First-principles data

Formula  Space group  Theory  Result
AcFeO6Br  P312  GGA-PBEsol  electronic DOS in a window of about ±0.2 eV centered on the Fermi energy 0.481 states/eV per atom; spin polarization ratio near the Fermi energy -99.64 %; highest spin magnetic moment among all atomic sites 1.593 μ_B
hexagonal Ni3N  -  OFR2  electronic DOS in a window of about ±0.2 eV centered on the Fermi energy 0.602 states/eV per atom